Computed values

Y3Ni2MnAl3 (space group P-62m), spins up-up-down by LDA (VWN) (remark: doubtful) → energy relative to the solution from a ferromagnetic initial guess -15.31 meV per Mn atom
PdNiSi (space group P4/nmm) by DFT-PBEsol → softest optical mode frequency at q = 0 (negative if unstable) 129.6 cm^-1